Calculated properties

formula; space group; method; result; measured
InAl4As4Sb; #160; LAK; calculated band gap 1.37 eV; -
L12 Fe3Al; #221; DFT (LDA); "density of electronic states g(E) within roughly 0.4 eV on either side of the Fermi level 0.897 states/eV per atom; spin polarization near the Fermi level -25.69 %; maximum local spin moment 2.223 Bohr magnetons"; Fe3Al (phase not stated): ordered moment = 2.18 μB (for Fe, 0 K, site D)